Computed values

Fe3Ag3O4 (R-3m) was studied in DFT (PBEsol) (remark: not the ground state), where its net magnetic moment equals 1.1 μB per atom.
tetragonal K₄GaBr₅ (#79) ((001) plane strained biaxially by +3%) was studied in DFT (PBEsol), where its lowest optical phonon at the zone centre (negative if imaginary) equals 28.95 cm⁻¹, its mean electronic relative permittivity equals 3.034, its long-wavelength refractive index (mean over directions) equals 1.742 and its birefringence (extraordinary less ordinary index) equals 0.040.